Computed values

crystal & case & functional & remark & result \\
\hline
gas-phase dissociative ionization e⁻ + Ni(CO)3(thf) → Ni(CO)3 + THF⁺ + 2 e⁻ & thf: tetrahydrofuran & r2SCAN-D4//ωB97X-D3(BJ) & not checked against measurements & thermodynamic threshold energy at 0 K 9.50 eV \\
β-Si3N4 (0001) with surface densities of 6.0 nm⁻² for NH2 and 6.0 nm⁻² for NH & C atom (in C6H18HfN3; bonded to 3 H and C; one of 2 alike) of the adsorbed product of the step N-Hf(NEtMe)3* + NH3 → N-Hf(NH2)(NEtMe)2* + HNEtMe (earlier: Hf(NEtMe)4 binds at N-H and loses NEtMe as HNEtMe), surface coverage 0.67 nm⁻² & r2SCAN ΔSCF on r2SCAN+rVV10 geometries & its lab check passed, but had no case like this; the product may have lower forms & C 1s core ionization energy (relative to the vacuum level of the surface with no adsorbate, calibrated using one experimental peak) 288.51 eV \\